First-principles data

With r²SCAN, we obtain for CaFe₂N₃Sc (Cm, monoclinic) a ρ of 4.52 g/cm³, an E_compound − E_competing phases of 178 meV/atom and a cohesive energy per atom of 5.10 eV/atom.
With r2SCAN+rVV10, we obtain for FeGeScSe₅ (P1̄, triclinic) a ρ of 4.52 g/cm³, an E_compound − E_competing phases of 50 meV/atom and a cohesive energy per atom of 4.14 eV/atom.
With r²SCAN, we obtain for Cu₂IrO₄ (P1̄, triclinic) a ρ of 7.54 g/cm³, an E_compound − E_competing phases of 147 meV/atom, a cohesive energy per atom of 4.45 eV/atom and a DOS at E_F of 0.09 per eV per atom.
Calculations on Cu₃O₃Sc (P222₁, orthorhombic) with r²SCAN yield a ρ of 5.54 g/cm³, an E_compound − E_competing phases of 78 meV/atom and a cohesive energy per atom of 5.09 eV/atom.
Calculations on Ni3Ga2Sb4 (P21/m) with r2SCAN+rVV10 yield a ρ of 7.87 g/cm³, an E_compound − E_competing phases of 45 meV/atom, a cohesive energy per atom of 3.79 eV/atom and a DOS at E_F of 0.35 per eV per atom.
Calculations on Al₃CuO₆ (Cm, monoclinic) with r²SCAN yield a ρ of 4.15 g/cm³, an E_compound − E_competing phases of 71 meV/atom and a cohesive energy per atom of 5.74 eV/atom.
Calculations on MnO₆V₃ (P1, triclinic) with r2SCAN+U yield a ρ of 4.88 g/cm³ and an E_compound − E_competing phases of 34 meV/atom.
Calculations on Mn3Ir (I4/mmm) with r²SCAN yield a ρ of 10.63 g/cm³, an E_compound − E_competing phases of 17 meV/atom, a cohesive energy per atom of 4.55 eV/atom and a DOS at E_F of 0.57 per eV per atom. Measurements on Mn3Ir (L12 (AuCu3 type), Pm-3m) find a density of 11070 kg/m³, or 11.07 g/cm³.
With r2SCAN+rVV10, we obtain for AgBiCu (P3, trigonal) a ρ of 10.01 g/cm³, an E_compound − E_competing phases of 68 meV/atom, a cohesive energy per atom of 3.21 eV/atom and a DOS at E_F of 0.39 per eV per atom.
With r²SCAN, we obtain for BaBiCuF₇ (P2₁/c, monoclinic) a ρ of 6.33 g/cm³, an E_compound − E_competing phases of 11 meV/atom and a cohesive energy per atom of 4.30 eV/atom.
With r²SCAN, we obtain for Li7AsO2 (Fd-3m) a ρ of 2.38 g/cm³, an E_compound − E_competing phases of 137 meV/atom and a cohesive energy per atom of 3.34 eV/atom.
Calculations on BrCLa (C2/m, monoclinic) with r2SCAN+rVV10 yield a ρ of 5.07 g/cm³, an E_compound − E_competing phases of 24 meV/atom, a cohesive energy per atom of 5.79 eV/atom and a DOS at E_F of 0.38 per eV per atom.
Calculations on CoZnZr₃ (Cmc2₁, orthorhombic) with r²SCAN yield a ρ of 7.06 g/cm³, an E_compound − E_competing phases of 14 meV/atom, a cohesive energy per atom of 4.90 eV/atom and a DOS at E_F of 0.79 per eV per atom.
Calculations on Mg2Sn3O8 (P63mc) with r²SCAN yield a ρ of 5.61 g/cm³, an E_compound − E_competing phases of 67 meV/atom and a cohesive energy per atom of 4.91 eV/atom.
With r2SCAN+rVV10, we obtain for BiO₅Ru₂ (Pnma, orthorhombic) a ρ of 8.84 g/cm³, an E_compound − E_competing phases of 46 meV/atom, a cohesive energy per atom of 4.96 eV/atom and a DOS at E_F of 0.12 per eV per atom.
With PBEsol, we obtain for Ba₂CuN₂Ni₂ (C2/c, monoclinic) a ρ of 6.04 g/cm³, an E_compound − E_competing phases of 96 meV/atom and a DOS at E_F of 0.67 per eV per atom.
With r2SCAN+rVV10, we obtain for O₆RuSi (P1̄, triclinic) a ρ of 3.61 g/cm³, an E_compound − E_competing phases of 68 meV/atom and a cohesive energy per atom of 5.14 eV/atom.
Calculations on Mg₄O₅Sn (P4mm, tetragonal) with r2SCAN+rVV10 yield a ρ of 4.53 g/cm³, an E_compound − E_competing phases of 99 meV/atom, a cohesive energy per atom of 5.11 eV/atom and a DOS at E_F of 0.03 per eV per atom.
Calculations on Cu6Zn9Te2 (P-4m2) with r2SCAN+rVV10 yield a ρ of 7.57 g/cm³, an E_compound − E_competing phases of 137 meV/atom, a cohesive energy per atom of 2.72 eV/atom and a DOS at E_F of 0.25 per eV per atom.
With r2SCAN+rVV10, we obtain for Nb₂O₅Sn (Pc, monoclinic) a ρ of 5.72 g/cm³, an E_compound − E_competing phases of 55 meV/atom, a cohesive energy per atom of 6.42 eV/atom and a DOS at E_F of 0.07 per eV per atom.
With r²SCAN, we obtain for As₄ScSr₃Y (Pnma, orthorhombic) a ρ of 4.45 g/cm³, an E_compound − E_competing phases of 93 meV/atom and a cohesive energy per atom of 4.21 eV/atom.
With r2SCAN+rVV10, we obtain for RhS₃V (P2₁/m, monoclinic) a ρ of 4.91 g/cm³ and a cohesive energy per atom of 4.93 eV/atom.
With r²SCAN, we obtain for As₅La₂Li₉ (P6₃mc, hexagonal) a ρ of 3.80 g/cm³, an E_compound − E_competing phases of 30 meV/atom and a cohesive energy per atom of 3.33 eV/atom.
Calculations on Ti3Ru2O10 (P42/mnm) with r2SCAN+U yield a ρ of 5.32 g/cm³.